DFT results

Formula, Case, Theory, Remark, Surface-normal component of the infrared intensity per cell [km/mol]
α-cristobalite SiO2(101) with 4.9 single silanols per nm², "band of the bend of OH bonded to Zn (one mode per cell) at the reacting site before the step Zn-O-H* + HfCl4 → Zn-O-HfCl3* + HCl (earlier: ZnMe2 binds at O-H and loses Me as CH4, then H2O replaces the grafted group's Me with OH, releasing CH4), 1.6 nm² cell", rev-vdW-DF2, not checked against measurements, 18
"Si(100)-(2×1), with one OH and one H on each dimer, and every OH on the same side of the row", "band of the symmetric Mo-O stretch of O bonded to Mo (one mode per cell) at the reacting site before the step O-H* + O-MoO2Cl* → (O)2MoO2* + HCl (earlier: MoO2Cl2 binds at O-H and loses Cl as HCl), 1.2 nm² cell", rev-vdW-DF2, not checked against measurements, 21